Simulation summary

## NaGeO6I (P312), -1% biaxial strain in the (0001) plane
HSE06 hybrid DFT results
lattice constant a: 4.946 Å
lattice constant c: 5.297 Å
density: 4.714 g/cm³
mean distance to the nearest neighbour: 1.936 Å
shortest distance from I to its first shell of neighbours: 1.870 Å
longest distance from I to its first shell of neighbours: 1.870 Å

## Y2Sc3In2N7 (R3m), -4.5% biaxial strain in the (0001) plane
HSE06 hybrid DFT results
lattice constant a: 3.154 Å
lattice constant c: 57.02 Å
density: 6.496 g/cm³
mean distance to the nearest neighbour: 2.254 Å
shortest distance from Sc to its first shell of neighbours: 2.212 Å
longest distance from Sc to its first shell of neighbours: 2.240 Å

## TiSiC2 (Cm)
r2SCAN meta-GGA results
lattice constant a: 10.60 Å
lattice constant b: 3.177 Å
lattice constant c: 5.650 Å
density: 3.542 g/cm³
mean distance to the nearest neighbour: 1.927 Å
β of the conventional cell: 99.77 °

## geikielite (MgTiO3) (R-3)
HSE06 hybrid DFT results
lattice constant a: 5.043 Å
lattice constant c: 13.87 Å
density: 3.920 g/cm³
mean distance to the nearest neighbour: 1.896 Å
mean distance from Ti to its 6 nearest neighbours: 1.973 Å
experimental value: a = 5.055, c = 13.899 Å (ilmenite), density = 3.896 g/cm³ (geikielite, rhombohedral, X-ray)